Computed values

amorphous SiO2 surface with OH at an areal density of 4.1 nm⁻², C atom (in C3H9HfNO; bonded to 3 H and N) of the adsorbed product of the step (O)2Hf(NEtMe)2* + H2O → (O)2Hf(NEtMe)(OH)* + HNEtMe (earlier: Hf(NEtMe)4 binds at O-H and loses NEtMe as HNEtMe, then the grafted group loses NEtMe as HNEtMe to another O-H), coverage = 0.69/nm2 | PBEsol ΔSCF on r²SCAN+rVV10 geometries (remark: not checked against measurements; one small patch, and a learned potential made the glass; the surface is metastable, as it has a lower form; the product may have lower forms) | core-level C 1s binding-energy shift relative to C bonded to 3 H and N in gaseous Hf(NEtMe)4, a mean over 4 such atoms 0.12 eV
amorphous HfO2 with 6.7 OH per nm², C atom (in C7H11HfN; bonded to H, 2 C and Hf; one of 5 alike) of the adsorbed product of the step O-H* + O-Hf(C5H5)(NMe2)2* → (O)2Hf(C5H5)(NMe2)* + HNMe2 (earlier: HfCp(NMe2)3 binds at O-H and loses NMe2 as HNMe2), coverage 0.84 per nm² | HSE06 ΔSCF on r²SCAN+rVV10 geometries (remark: not checked against measurements; one small patch, and a learned potential made the glass; the product may have lower forms) | C 1s core-level shift with respect to C bound to H, 2 C and Hf in gas-phase CpHf(NMe2)3 -0.74 eV
Ir(111), with a quarter layer of O in fcc hollows (2×2), C atom (bonded to 3 H and N; C-N 1.45 Å) of intact adsorbed AlH3(NMe3), coverage 0.98 per nm² | PBEsol ΔSCF on r²SCAN+rVV10 geometries (remark: not checked against measurements; at best metastable, as a reacted form is lower) | core-level C 1s binding-energy shift (relative to C bonded to 3 H and N in gaseous AlH3(NMe3), after adding the adsorbate-free surface's work function) -2.04 eV
α-Al2O3 (0001) (hydroxylated, bridging OH: 15.3 nm⁻²), C atom (in C9H24N3Zr; bonded to 3 H and C; one of 3 alike) of the adsorbed product of the step O-H* + Zr(NEtMe)4 → O-Zr(NEtMe)3* + HNEtMe, coverage = 0.73/nm2 | HSE06 ΔSCF on r²SCAN+rVV10 geometries (remark: not checked against measurements; the product may have lower forms) | C 1s CLS referenced to C bonded to 3 H and C in the free Zr(NEtMe)4 molecule -1.36 eV
4H-silicon carbide [P6_3mc], S replacing C complexed with Ga replacing Si (S_C–Ga_Si), 4H polytype, charge +1, on the Si site with 4 C at 1.89 to 1.90 Å and the C site with 4 Si at 1.89 Å, atom: C with 3 Si at 1.85 to 1.86 Å and 1 Ga at 1.95 Å, 1.9 Å from the defect | PBEsol ΔSCF on r²SCAN geometries (remark: such values missed their lab check) | C 1s binding energy shift with respect to the corresponding site in the pristine bulk -0.01 eV | ΔE_B(C 1s) relative to the perfect-crystal C site average 0.02 eV
Ge(100)-(2×1), with one H on each dimer atom, C atom (in CH3; bonded to 3 H, and to Ge of the surface) of the adsorbed product of the step Ge-H* + AlMe2(OiPr) → Ge-Me* + AlHMe(OiPr), coverage 0.78 per nm² | r²SCAN ΔSCF on r²SCAN+rVV10 geometries (remark: not checked against measurements; the product may have lower forms) | C 1s XPS chemical shift vs. gas-phase DMAI (its C bonded to 3 H and Al) -0.92 eV | initial-state part of the C 1s shift (relative to C bonded to 3 H and Al in gaseous AlMe2(OiPr)) 1.22 eV | final-state (screening) part of the C 1s shift relative to C bonded to 3 H and Al in gaseous AlMe2(OiPr) -2.14 eV
monoclinic zirconia, Ga replacing Zr complexed with C replacing O (Ga_Zr–C_O), charge +1, on the O site with 3 Zr at 2.05 to 2.16 Å, atom: C with 2 O at 1.43 to 1.44 Å, 1 Ga at 1.89 Å and 1 Zr at 2.40 Å, part of the defect | PBEsol ΔSCF on r²SCAN geometries (remark: such values missed their lab check; less sure, as charge may have moved towards the hole) | C 1s core-level shift with respect to the carbon interstitial in the +4 charge state -6.09 eV
W(110) (clean surface), C atom (bonded to H, 2 C and Co; one of 5 alike) of intact adsorbed CoCp(CO)2, coverage = 0.88/nm2 | PBEsol ΔSCF on r²SCAN+rVV10 geometries (remark: not checked against measurements; at best metastable, as a reacted form is lower) | core-level C 1s binding-energy shift (relative to C bonded to H, 2 C and Co in gaseous CoCp(CO)2, after adding the adsorbate-free surface's work function) -1.50 eV